When NiPt2Ag (R-3m) is calculated with r2SCAN meta-GGA, the Ni-site V<sub>zz</sub> is -1.83 ×10²¹ V/m², the EFG asymmetry (Ni) is 0.00, the absolute value of eQV_zz/h at the nickel nucleus is 7.17 MHz, the highest-frequency Ni NQR line is 3.58 MHz, the Ag-site V<sub>zz</sub> is -2.73 ×10²¹ V/m² and the EFG asymmetry (Ag) is 0.00. When intermetallic La<sub>2</sub>Pd<sub>4</sub>InGa (P-3m1) is calculated with r2SCAN meta-GGA, the La-site V<sub>zz</sub> is -7.98 ×10²¹ V/m², the EFG asymmetry (La) is 0.00, the absolute value of eQV_zz/h at the lanthanum nucleus is 39.8 MHz, the highest-frequency La NQR line is 8.52 MHz, the In-site V<sub>zz</sub> is 18.2 ×10²¹ V/m² and the EFG asymmetry (In) is 0.00.